Computed values

With PBEsol, we obtain for IrMo2Ni (Pmmm, orthorhombic) an average DOS within approximately ±0.2 eV of the Fermi level of 0.724 states/eV per atom, a mean Fermi velocity ⟨vF⟩ of 3.847 10⁵ m/s, an isotropic shear modulus μ (Hill approximation) of 144.1 GPa, an aggregate Young's modulus Y (VRH) of 372.6 GPa, a Hill-averaged Poisson ratio of 0.293 and an isotropic aggregate VP of 6.061 km/s.
Calculations on LaNiO2 (P4/mmm, tetragonal) (-2.4% (001) biaxial strain, out-of-plane dimension fixed) with PBEsol yield an average DOS within approximately ±0.2 eV of the Fermi level of 0.312 states/eV per atom, a mean Fermi velocity ⟨vF⟩ of 5.103 10⁵ m/s, a maximum site-projected spin moment of 0.061 Bohr magnetons, a ΔE vs. the undeformed cell of 23.80 meV/atom and an avg. in-plane stress (+ = tension) of -12.91 GPa.
Calculations on AlC2Hf5 (P-6m2, hexagonal) with SCAN yield an average DOS within approximately ±0.2 eV of the Fermi level of 0.364 states/eV per atom.
With LDA, we obtain for Al4N3Sb (Cm) an average DOS within approximately ±0.2 eV of the Fermi level of 0.231 states/eV per atom.